CsKO [C2/m, monoclinic] | HISS+SOC | calculated smallest direct gap 2.214 eV
Ti4C2PSe [P-6m2], Si substituting for C, 1 in 8 | HSE06 | density of states within about 0.4 eV of the Fermi level 0.316 states/eV per atom
HfTaSe3Te [P3m1, trigonal], neutral vacant Se site (Va(Se)) (site 1 of 3), 24-atom host supercell | r2SCAN | density of states within about 0.4 eV of the Fermi level 0.492 states/eV per atom
Mn2V2Cr3Ru [Pmmm] | PBEsol+DMFT | largest lasting moment of a d shell in the paramagnet 1.845 μB | largest instantaneous moment of a d shell 2.613 μB
Mg5Bi [P-62m, hexagonal], (10-10)-oriented surface, film thickness 9.6 Å | PBEsol | surface energy 0.7 J/m2
lead zirconate (PbZrO3) [P21/c, monoclinic], neutral O interstitial (O(i)), 40-atom host supercell | HSE06 | calculated widest gap near the Fermi level 2.798 eV | calculated gap between filled and empty levels 2.798 eV
PtTa2Te3Se3 [Cm] | optB88-vdW (remark: doubtful: it includes the strain energy of another functional's geometry) | energy of mixing from PtTa2Se6 and PtTa2Te6 in the C2/m structure -5.844 meV/atom
K2S3 [Cmc21], (100) surface, 3.6 Å film | HSE06 | ionization energy 5.3 eV